Calculated properties

formula  case  method  remark  result
V_O + H near the interface of a-HfO2 on a-SiO2  1.2 Å deep in a-HfO2, measured from interface 1  hybrid DFT (HSE06)  one site in one model; a metastable level; includes a wider rearrangement of the stack; its rebonding leaves an atom further out short of a bond; its depth differs with its charge; this method missed its lab check  thermodynamic transition level ε(0/-1) relative to the valence band maximum of amorphous HfO2 4.46 eV
vacant O site near the amorphous HfO2/monolayer MoS2 interface  a-HfO2 side, 4.2 Å from interface 1, site with 3 Hf nearest neighbors  HSE06+D3(BJ)  one site in one model; one charge is only metastable; a lower structure may be missing; this method missed its lab check  thermodynamic transition level ε(+2/0) relative to the valence band maximum of amorphous HfO2 3.58 eV; CTL (+2/0) depth below the a-HfO2 CBM 1.98 eV
oxygen vacancy (V_O) close to the interface between amorphous HfO2 and amorphous Al2O3  0.5 Å from interface 2 in a-Al2O3, coordinated by 2 Al and 1 Hf  DFT (r2SCAN)  one site in one model; a metastable level in HSE06; a nearby site is lower; a lower state of another sort isn't counted; not converged with the cell's size; a lower structure may be missing; the same calculation in HSE06 missed its lab check  thermodynamic transition level ε(+2/+1) relative to the valence band maximum of amorphous HfO2 2.20 eV
interstitial H near the interface of HfO2 on In-terminated InP(001)  1.5 Å into the InP from interface 2, the lower cation-terminated (001) face of InP against HfO2, bonded to 1 P at charge +1, bonded to 1 P at charge -1  hybrid DFT (HSE06)  one site in one model; one charge is only metastable; a charge may be bound only by the small cell; this method missed its lab check  thermodynamic transition level ε(0/-1) relative to the valence band maximum of amorphous HfO2 3.10 eV; CTL (0/-1) depth below the a-HfO2 CBM 2.45 eV